First-principles data

formula, space group, theory, color coordinate L*, CIE 1976 a* coordinate, yellowness (b*), colour coordinate C* (CIELAB)
tetragonal OScZnZr₂, "P4/mmm, tetragonal", DFT-r2SCAN, 77, -2, -2, 2